Computed values

At the DFT-r2SCAN level, a Si dangling bond (backed by three N) with added S near the interface of SiO2 on Si3N4 (6.8 Å into the amorphous Si3N4 from interface 1) (remark: one site in one model; a lower structure may be missing; the passivant also bonds to other atoms; the same calculation in HSE06 missed its lab check) shows a (+1/-1) charge transition level above the a-Si3N4 VBM of 1.58 eV and a (-1/-3) charge transition level above the a-Si3N4 VBM of 2.36 eV.